Calculated properties

thermal ALD of CuAl2 on Al/Cu-terminated θ-CuAl2(101) from [CuI]3, then Al(CH3)3, doses: 10 Pa for 2 s then 100 Pa for 10 s, with 5 s purges
functional: a mean-field microkinetic model on optB88-vdW//rev-vdW-DF2 (worse than guessing on published processes)
remark: this model missed its lab check; growth may be false or begin too cold, as the functionals may put it too far downhill; growth from the precursor alone may be false; saturation is unsure, as dense layers rebuild the surface; self-limited growth, off the film's composition
net Al growth per cycle (100 °C): 0.00 atoms/nm²
net Cu growth per cycle (100 °C): 7.9 atoms/nm²